compound  case  functional  remark  ΔE_rxn per molecule (vs uncoated surface + gas, negative if favourable) [eV]
bare (10-10) surface of AlN  ordered monolayer of the carboxylic acid C8H8O2 (R-COOH → RCOO* + H*, R = benzyl, H* on a surface anion), surface density 3.24 molecules per nm², 1 in each cell  r2SCAN+rVV10 on rev-vdW-DF2 geometries  not checked against measurements  -5.32